Computed values

* hydroxylated m-HfO<sub>2</sub>(001) with 7.6 bridging OH/nm², band of the bend of OH bonded to two Hf (the 2nd highest in wavenumber of 5 such; 4 modes per cell) at the reacting site before the step O-H* + HfCl4 → O-HfCl3* + HCl, supercell cross-section 1.1 nm²: rev-vdW-DF2 (remark: not checked against measurements) infrared intensity I<sub>⊥</sub> (per cell, field perpendicular to the surface plane) 80 km/mol
* interstitial H near the interfaces of the HfO<sub>2</sub>/SiO<sub>2</sub> stack on Si(110), 1.8 Å into the amorphous SiO2 from interface 1, the upper (110) face of Si against SiO2, bonded to 1 O at charge +1, bonded to 1 Hf + 1 Si at charge -1, Fermi level at the VBM of Si, against H2 molecules: r²SCAN (remark: one site in one model; the H stays a proton, with its electrons on the stack's own atoms; not checked against measurements) defect formation energy in charge state 0 1.43 eV
* cluster of 4 antimony atoms on an octahedrally coordinated (1T) HfS<sub>2</sub> monolayer, lowest-energy geometry found, no chemical reaction with the support: PBEsol (remark: the same calculation in r2SCAN+rVV10 missed its lab check; a cluster changed between flat and heaped in this method; the flat form isn't level) cluster binding energy per atom vs. separated adatoms on the surface (positive = bound) 1.67 eV, energy cost of splitting off one atom as an isolated adatom 2.40 eV, binding energy per atom relative to free atoms (positive = bound) 2.69 eV, ΔE of fission into supported clusters of size 2 and 2 3.18 eV
* O/Au(111) with 20.6 O atoms nm⁻² adsorbed on the originally clean surface, 0.87 nm^2 surface supercell: r2SCAN+rVV10 (remark: a rebuilt layer, which a real surface needn't reach; this method missed its lab check on level shifts) surface work function 6.97 eV, change in surface work function compared with the surface before modification 1.70 eV
* Al<sub>4</sub>Sb<sub>3</sub>As (space group P-43m), nickel interstitial, alloy with an ordered atomic arrangement: r2SCAN+rVV10 nickel Bader net charge at a total defect charge of +2 0.23 e, nickel Bader net charge at a total defect charge of +1 0.09 e, nickel Bader net charge at a total defect charge of 0 -0.55 e
* adsorbed OH on Ir(111) (cyclopentadienyl precoverage 1.9 nm⁻²), cell cross-section 1.61 nm^2: optB88-vdW//rev-vdW-DF2 (remark: the same calculation in rev-vdW-DF2 missed its lab check on clean surfaces; the layer has a lower arrangement that the search missed; the clean surface's cell may differ in width) ΔΔE_ads vs. clean surface (positive = weaker binding) -0.12 eV
* non-crystalline In-Ga oxide of metal composition In:Ga = 2:1, O atom (bonded to 2 In and 1 Ga; 3.58 Å from the defect) at an O vacancy (charge +2; the missing O was bonded to 3 In; nearest metals In at 2.3 Å, In at 2.6 Å, Ga at 2.9 Å, In at 3.3 Å and Ga at 3.4 Å): r²SCAN (remark: such values missed their lab check; a learned potential made the glass) ¹⁷O C_Q 5.09 MHz, EFG asymmetry parameter η 0.28
* surface reaction TaI<sub>5</sub>* → TaI<sub>4</sub>* + I* on silicon-terminated TaSi<sub>2</sub>(10-12) precovered with 3.9 N(CH<sub>3</sub>)<sub>2</sub>/nm², cell cross-section 1.53 nm^2: harmonic transition-state theory on RPBE//rev-vdW-DF2 (remark: the surface itself rearranges; may be too fast, as any rise to the separated fragments isn't counted) log10 of the reactive uptake coefficient at 300 °C, excluding site blocking by the layer -19.4